DFT results

We ran DFT-LDA on ordered Hf0.25Ti0.75N (No. 47) (remark: doubtful: it includes the strain energy of another functional's geometry) and found that its formation energy from the elements is -2.4 eV atom⁻¹.

When Pb7STe6 (No. 166) is calculated with r²SCAN, the formation energy from the elements is -0.5 eV atom⁻¹.

When NaAgZnS2 (No. 156) is calculated with r²SCAN, the formation energy from the elements is -0.7 eV atom⁻¹.

When ScPt5P (No. 123) is calculated with GGA-PBEsol, the formation energy from the elements is -0.9 eV atom⁻¹.

When YAgSe2 (P2/m) is calculated with LAK (remark: doubtful: it includes the strain energy of another functional's geometry), the formation energy from the elements is -1.4 eV atom⁻¹.

We ran DFT-LDA on LuRhAu2 (P4/mmm) and found that its formation energy from the elements is -0.7 eV atom⁻¹.

When Mo3In (P4/mmm) is calculated with HSE, the formation energy from the elements is 0.3 eV atom⁻¹.

When LiZrIrPb (No. 216) is calculated with GGA-PBEsol, the formation energy from the elements is -0.5 eV atom⁻¹.